Ni2Pd2SnSi in P4mm / r2SCAN meta-GGA / nearest neighbours (Ni–Si) 2.27 Å / nearest neighbours (Pd–Si) 2.35 Å / nearest neighbours (Ni–Sn) 2.55 Å
Sn3Ni2Ca in No. 12 / r2SCAN meta-GGA / nearest neighbours (Ni–Sn) 2.49 Å / nearest neighbours (Ca–Ni) 3.16 Å / nearest neighbours (Ca–Sn) 3.20 Å
Zr2S3 in No. 11 / r2SCAN meta-GGA / nearest neighbours (Zr–S) 2.53 Å
MnZrGe in No. 62 / r2SCAN meta-GGA / nearest neighbours (Mn–Ge) 2.53 Å / nearest neighbours (Zr–Ge) 2.79 Å